Crystal; Symmetry; System; Theory; Remark; Result
Hf4GePN2 (11-20); P-6m2; 8.2 Å thin film; LDA; -; work function Φ 3.82 eV
TiNbMo (11-20); P3m1; 4.5 Å thin film; HSE06; -; density of states within about 0.2 eV of the Fermi energy 1.127 states/eV per atom
MgAc2O4; I4/mmm; -; HSE06; -; "calculated minimum direct energy gap 4.078 eV; direction-averaged hole mass m_h (harmonic mean) 1.354 m_e"
Hf4TaSe10; C2/m; neutral Cu interstitial, 30-atom cell, from the pure elements; r2SCAN-L; doubtful: it includes the strain energy of another functional's geometry; defect formation enthalpy ΔH_f 0.60 eV
ordered PtSe1.5Te0.5; P2/m; neutral Te vacancy defect, 24 atoms per supercell; optB86b-vdW; -; density of states within about 0.4 eV of the Fermi energy 0.340 states/eV per atom
LuScO2; R-3m; -; MS-B86bl; doubtful: it includes the strain energy of another functional's geometry; enthalpy of formation -2.80 eV/atom
ordered Hf0.5Ti0.5Al2; F-43m; neutral Ti vacancy defect, 48-atom cell, chemical potentials of the pure elements; r2SCAN+SOC; -; defect formation enthalpy ΔH_f 2.88 eV
Hf4Ru3Ir (100); I4/mmm; 9.1 Å thin film; HISS; -; work function Φ 4.52 eV
Sr2Mg4InGe3; P-4m2; -; r2SCAN+D3(BJ); -; density of states within about 0.4 eV of the Fermi energy 0.231 states/eV per atom
Ag5Al3; -; (100) film, t_film ≈ 9 Å, surface ∥ parent {103}_tet, Au replacing the outermost Ag; r2SCAN; -; density of states within about 0.2 eV of the Fermi energy 0.306 states/eV per atom
HgO; P3221; Co substituting for Hg, 1 in 12; HSE06; -; "calculated occupied-unoccupied gap 1.492 eV; total magnetization of the cell 3 μ_B; highest spin magnetic moment among all atomic sites 2.669 μ_B"
Ba2Pd4CuSn3; P-4m2; -; GAM; -; density of states within about 0.4 eV of the Fermi energy 0.590 states/eV per atom
Co2VSiGe; Cmcm; -; HISS; doubtful: the cells may be in different spin or electronic states, so their differences needn't come from the stated change; "density of states within about 0.4 eV of the Fermi energy 0.259 states/eV per atom; spin polarization ratio near the Fermi energy -41.51 %; highest spin magnetic moment among all atomic sites 2.385 μ_B"
La6NSe3S2 (010); C2/m; 18.4 Å thin film; r2SCAN; -; surface energy per unit area 0.93 J/m^2
Rb2KCoH6 (110); Fm-3m; 8.8 Å thin film; PBEsol; -; ionization potential (IP) 2.75 eV
IrBiP; P21/c; (001) surface, 11.7 Å film; r2SCAN; -; calculated band gap E_g 0.00 eV
ordered Ta0.5Nb0.5W2 (11-20); P-3m1; 9.0 Å thin film; SOGGA; -; density of states within about 0.2 eV of the Fermi energy 0.728 states/eV per atom
NiCu2 (0001); P-3m1; 12.2 Å thin film; HSE06; doubtful; work function Φ 4.71 eV
MgLaNi2As2; C2/m; -; PBEsol+DMFT; -; "max. long-lived d moment (PM state) 0.076 μ_B; max. instantaneous d moment 0.940 μ_B"
SbGaS2Te (010); Cc; 13.9 Å thin film; HSE06; doubtful: it includes the strain energy of another functional's geometry; surface energy per unit area 0.04 J/m^2
Ga2Al2P3As; Pm; neutral As vacancy defect, 32-atom cell, chemical potentials of the pure elements; r2SCAN+D4; doubtful: it includes the strain energy of another functional's geometry; defect formation enthalpy ΔH_f 4.13 eV
MgLa2Co2; Immm; (010) surface, 5.7 Å film; r2SCAN+rVV10; -; work function Φ 3.54 eV
Ti3Al; P63/mmc; Cu substituting for Al, 1 in 12; r2SCAN+rVV10; doubtful: the moment doesn't fit the electron count, so bands are partly filled on this k-mesh; "total magnetization of the cell 2.782 μ_B; highest spin magnetic moment among all atomic sites 0.623 μ_B"
TiMoN; I41md; (110) surface, 4.4 Å film; WC; -; surface energy per unit area 3.10 J/m^2